1. first intermediate along the pathway for aqueous Si–Ge cleavage by HF in SiGe modeled as the Si(GeH₃)₃-GeH₃ cluster, 3 further explicit waters, etchant at 1 mol/L, associative path; at this point: adduct: ωB97M-V/SMD//B3LYP-D4 WBI of the Si–Ge bond to the leaving group 0.95, net atomic charge of the silicon centre from intrinsic atomic orbitals 0.34 e, leaving-germanium IAO charge 0.22 e, WBI of the newly formed Si–F bond 0.26
2. InGaZnO4 in P2/m, vacancy of In, with its cations ordered, in its lowest form at each charge: HSE (remark: not checked against measurements) change in formation energy per unit tensile biaxial strain in the (001) plane for charge state -3 with the Fermi level at the valence band maximum -83 meV/%, ∂E_form/∂ε for [100] uniaxial loading with free lateral relaxation, tensile strain positive, charge -3, Fermi energy at the VBM -11 meV/%
3. InF₃ surface with (011̄2) orientation, reaction In* + 3 F* + pyridine(g) → In vacancy + InF3(py)(g) (py = pyridine) at a top In atom (originally bonded to 6 F), in-plane supercell area: 1.17 nm2: rev-vdW-DF2//r2SCAN+rVV10 (remark: not checked against measurements) energy of the overall reaction per atom removed 2.77 eV
4. amorphous Zn₂SiO₄ with one added Al atom, q = +1, mean over supercells: r2SCAN+rVV10 on r2SCAN geometries (remark: not checked against measurements; a learned potential made the glass; charge or spin leaves the guest in some cells) migration barrier over 10 Å from the lowest-energy site 3.75 eV
5. ZrO₂ in the tetragonal P42/nmc structure with Ga replacing 6.25% of the cations, charge-balanced by vacancies on 1.56% of the O sites, epitaxially strained to the (111) plane of the polar phase at -1% biaxial strain, in its own lowest-energy orientation, single Zr₃₀Ga₂O₆₃ SQS: r2SCAN+rVV10 mass per unit volume 6.041 g/cc, effective polar phonon frequency 218 cm^-1
6. cadmoselite (CdSe), silicon substitutional on cadmium (Si_{Cd}), atoms exchanged with reservoirs of the pure elements: r2SCAN+rVV10 with HSE06 band edges (remark: not checked against measurements) formation energy with the Fermi level at midgap 1.09 eV, preferred defect charge q with the electron chemical potential at mid-gap 2 e
7. In-Ga-Zn oxide (amorphous, 2:1:1 metal atomic ratio), Ga atom (bonded to 5 O at 1.84 to 2.21 Å), quenched, defect-free, sample ID 3: HSE06 on r2SCAN geometries (remark: such values missed their lab check; a learned potential made the glass) ⁷¹Ga QCC (C_Q) -19.3 MHz
8. the gas-phase dissociative ionization e⁻ + SiCl(OMe)3 → SiCl(OMe)2 + OCH3⁺ (rearranged) + 2 e⁻: ωB97M-V//ωB97X-D3(BJ) (remark: not checked against measurements) thermodynamic threshold energy at 0 K 12.44 eV